Q: What does r2SCAN give for the (21-30) surface of Ru7B3 (space group P63mc)?
A: The E_surf is 2.84 J/m2.

Task: estimate the r2SCAN result for Nb4Sn3(001) (space group I4/mmm).
Answer: E_surf 0.60 J/m2